Simulation summary

When hafnium-site zirconium neighboring an oxygen monovacancy (Zr_Hf–V_O) in ferroelectric orthorhombic HfO₂ (charge +1, spin 1/2, on the O site with 3 Hf at a mean 2.10 Å, about C1 symmetry) is calculated with DD-PBE0 on HSE06 geometries (remark: the electron may be partly the host's own), the sum of Hf atomic spin populations is 0.35 electrons, the sum of O atomic spin populations is 0.37 electrons and the sum of Zr atomic spin populations is 0.28 electrons.